DFT results

HSE06 ΔSCF predicts that an N atom (bonded to 2 Si at 1.74 to 1.75 Å and 1 Al at 1.90 Å; 0.0 Å from the defect's centre; 1.1 Å into the amorphous Si3N4 from the interface at the metal face (0001) of Al0.25Ga0.75N) at an N dangling bond (backed by two Si and one Al) (charge -1; 1.1 Å into the amorphous Si3N4 from the interface at the metal face (0001) of Al0.25Ga0.75N) in a stack of Si3N4 on the polar faces of Al0.25Ga0.75N (remark: atoms' shifts narrowly missed their lab check; one small model of the interface) has a N 1s chemical shift relative to the same atom in the absence of the defect of -2.66 eV. r2SCAN molecular dynamics gives a lattice Ga atom given an initial recoil energy in gallium antimonide (space group F$\bar{4}$3m) (144-atom simulation box at 0 K, individual trajectory at recoil energy 7.57 eV, 4 bonded Sb neighbours, impulse along [-1 1 0.2] at 43° to the direction towards one of them, Ga atom 4.3 Å forward along the recoil axis and 0.6 Å off it) a time of maximum E$_{pot}$ of 222.9 fs, a distance of the primary knock-on atom (PKA) from its initial position when the potential energy is highest of 4.18 Å, a d$_{min}$(Ga–Ga) reached in the cell of 2.61 Å, a shortest Ga-Sb interatomic distance in the supercell during the trajectory of 2.15 Å and a d$_{min}$(Sb–Sb) reached in the cell of 3.12 Å. r2SCAN+rVV10 predicts that a B atom (in BCl2; bonded to 2 Cl, and to C of the surface) of reacted BCl3 (split into BCl2 (on C) and Cl (on C)) on diamond(100)-2×1, clean, symmetric-dimer model (surface coverage 0.99 nm⁻²) (remark: other products may be lower) has a shortest B–Cl bond length of 1.74 Å, a longest B–Cl bond of 1.75 Å, a bond length between adsorbate B and surface C of 1.59 Å and a height z (z = 0 at the top heavy atom of the adsorbate-free surface) of 1.6 Å. harmonic transition-state theory on RPBE//rev-vdW-DF2 gives the elementary step *N$_{2}$H$_{4}$ → *NH$_{2}$NH + *H on Rh(111) in the presence of 1.9 adsorbed MeCp per nm² (simulation cell of 1.57 nm² in the surface plane) a log10 of the forward rate constant in s⁻¹ at 200 °C of 3.1, a log10 of the forward rate constant in s⁻¹ at 300 °C of 4.7, a log10 of the forward rate constant in s⁻¹ at 400 °C of 5.7 and a 300 °C reverse rate constant per site at unit coverages, log10(k/s⁻¹) of 4.6. LAK on r2SCAN geometries predicts that B-site-doped BP (F-43m) with 6.7×10²⁰ Sn atoms per cm³ (1.56% of that sublattice) (periodic dopants in charge state q = 0, undoped lattice parameters from r2SCAN, w/o SOC) (remark: not checked against measurements) has an E$_{F}$ relative to the CB edge of 0.165 eV. ωB97M-V/SMD//B3LYP-D4 predicts that TS-1 of Si-Si bond breaking by the F⁻ anion in the silicon model cluster Si(SiH$_{3}$)(OH)$_{2}$-SiH$_{3}$ in aqueous solution (4 further explicit waters, etchant at 1 mol/L, associative path; at this point: Si-F forms) has a Si(central)–Si(leaving) Wiberg index of 0.91, a central Si atomic charge (IAO) of 1.08 e, a q$_{IAO}$(leaving Si) of 0.31 e and a Wiberg bond index of the forming Si–F bond of 0.12. HSE06 ΔSCF on r2SCAN+rVV10 geometries predicts that a C atom (in C8H24N4Zr; bonded to 3 H and N; one of 8 alike) of reacted Zr(NMe2)4 (split into C4H12F2N2Zr (with F2 from the slab, with no bond to the surface) and 2 × C2H6N (on Si)) on fluorine-passivated Si(100)-2×1 surface with a single F on every dimer atom (surface coverage 0.85 nm⁻²) (remark: its lab check passed, but had no case like this; other products may be lower) has a C 1s BE (vs. E$_{vac}$ of the adsorbate-free surface, one-point calibration to experiment) of 291.03 eV. PBEsol ΔSCF on HSE06 geometries predicts that an O atom (bonded to 1 H at 1.02 Å and 2 Al at 1.77 to 1.83 Å; bonded to the added H; 4.1 Å into the amorphous Al2O3 from the interface) at interstitial H (charge +1; 4.9 Å into the amorphous Al2O3 from the interface) in a stack of amorphous HfO2 on amorphous Al2O3 (remark: atoms' shifts narrowly missed their lab check; one small model of the interface) has an O 1s CLS vs. mean BE inside defect-free a-Al$_{2}$O$_{3}$ of 1.51 eV, an initial-state contribution to the O 1s core-level shift relative to the mean line position inside defect-free amorphous Al$_{2}$O$_{3}$ of 1.01 eV and an O 1s CLS, screening part (ref. mean line inside defect-free a-Al$_{2}$O$_{3}$) of 0.50 eV. PBE0-D3(BJ)/SMD//B3LYP-D4 predicts that the aqueous cleavage of the Si-Ge bond of SiH-Ge at a corner of a ten-atom cage cut from silicon and capped with H, as on a (111) face, with Si elsewhere (a cluster model of SiGe) by HF2⁻ (3 additional explicit water molecules, 1 M etchant, associative mechanism) (remark: this method missed its lab check; no saddle was found, so a constrained structure stands in for it) has a Gibbs free energy of TS2 (Si–Ge bond cleavage) relative to the separated reactants at 25 °C of 100.2 kJ mol⁻¹. r2SCAN on r2SCAN+rVV10 geometries gives a Si atom (in C3H9Si; bonded to 3 C, and to 3 Co of the surface) of the adsorbed product of the step SiHMe3 → SiMe3* + H* on bare Co(0001) slab (surface coverage 1.19 nm⁻²) (remark: the product may have lower forms) a Si Bader charge (ground state) of 1.99 e, a Bader charge of Si with the core hole (hole charge included) of 1.06 e and a Bader electron gain ΔN of the adsorbate in response to core ionization (overestimates the transferred charge) of 0.87. rev-vdW-DF2 on r2SCAN+rVV10 geometries gives the reaction Si-O + H2 → Si-H + H-O of one molecule with one Si-O bond in low-density amorphous SiO$_{2}$ (attack on Si bonded to 4 O, cleaving one typical 1.61 Å bond to O that bridges 2 Si at 125°) (remark: barely checked against measurements; the glass is a bond-switching model; probably about 0.2 eV too low, to judge by coupled cluster on molecules; leaves out any barrier to the bond's final parting) a reaction barrier measured from the free molecule and the empty glass of 2.52 eV and an activation energy relative to the molecule's lowest-energy state next to the bond of 2.55 eV. r2SCAN with half a core hole gives an O atom (neighbours Ga at 1.77 Å (which has 4 O), Ga at 1.80 Å (4 O); 2.2 Å from the defect) at an O vacancy (charge +2; the missing O was bonded to 1 In and 2 Ga; nearest metals Ga at 2.0 Å, In at 2.4 Å, Ga at 2.5 Å, Ga at 3.4 Å and Ga at 3.7 Å) in amorphous InGaO_x (In/Ga = 1/5) (1 eV broadening applied, energy calibrant: measured ZnO peak) (remark: such values missed their lab check; a learned potential made the glass; the structure isn't a minimum in HSE06; includes a lasting rearrangement of the glass) an O K-edge absorption threshold (taken at a cross-section of 0.25 Mb) of 531.39 eV, an absorption-weighted mean photon energy ⟨E⟩ at the O K edge from 528 to 548 eV of 538.92 eV, an O K-edge NEXAFS peak position (1st of 4) of 533.3 eV, an O K-edge NEXAFS peak energy (2nd peak out of 4) of 536.0 eV, an energy of the 3rd of 4 peaks in the O K-edge XAS spectrum of 541.4 eV and an O K-edge XAS peak position (4th of 4 peaks) of 543.5 eV. r2SCAN meta-GGA gives the ($\mathrm{Ba_{Hf}}$ + $\mathrm{W_{Hf}}$) complex in monoclinic hafnium dioxide (space group P2$_{1}$/c) (in the q = 0 charge state) (remark: such values missed their lab check) an O 1s XPS binding energy shift from the pristine host (initial-state approximation, one atom 3.1 Å away from the defect center) of -0.24 eV, an O 1s XPS binding energy shift from the pristine host (initial-state approximation, one atom 3.3 Å away from the defect center) of 0.59 eV, an O 1s XPS binding energy shift from the pristine host (initial-state approximation, one atom 3.4 Å away from the defect center) of -0.37 eV, an O 1s binding energy shift from the defect-free crystal in the initial-state approximation, for one atom 3.7 Å from the defect centre (lower value of 2 site types at this distance) of 0.26 eV, an initial-state O 1s core-level binding energy shift relative to the pristine crystal for an atom 3.7 Å from the defect center (higher value of 2 inequivalent site types at that distance) of 0.63 eV and an O 1s XPS binding energy shift from the pristine host (initial-state approximation, one atom 3.8 Å away from the defect center) of -0.45 eV. r2SCAN molecular dynamics predicts that one impact of a neutral 25 eV Ar atom on GaN(0001) surface with Cl at three-quarter coverage with respect to the top Ga layer (normal-incidence trajectory aimed 0.1 Å off the highest atom (Cl), 0.13 Å from Cl at height 2.1 Å above the top and 0.40 Å from top-level Ga, slab at 0 K, depths from the highest host atom, positive downward) (remark: the total energy wasn't well conserved; one trajectory, not a mean) has a potential energy change at 1.2 fs of -0.02 eV, a potential energy change at 7.1 fs of 0.07 eV, a potential energy change at 13 fs of 1.12 eV, a potential energy change at 19.4 fs of 7.27 eV, a potential energy change at 24.2 fs of 13.47 eV and a potential energy change at 38.4 fs of 8.73 eV. r2SCAN+rVV10 gives Sn-doped tetragonal ZrO$_{2}$ (P42/nmc) with 6.25% of the cation sites substituted (in-plane lattice fixed to the polar phase's (111) plane at 0% biaxial strain, most stable orientation of this phase, one Zr$_{30}$Sn$_{2}$O$_{64}$ special quasirandom structure) an effective coordination number of tin of 5.4, a d$_{mean}$(Sn), bond length of 2.059 Å, an effective coordination number of zirconium of 6.5, a d$_{mean}$(Zr), bond length of 2.150 Å, an effective coordination number of oxygen of 3.2 and a d$_{mean}$(O), bond length of 2.145 Å. r2SCAN with HSE06 band edges predicts that the point defect $\mathrm{Mn_{i}}$ in tetragonal perovskite lead titanium oxide (remark: a lower state may be missing; such peaks were too low in GaN) has an emission maximum assuming radiative hole capture by a center of charge +2 of 1.18 eV.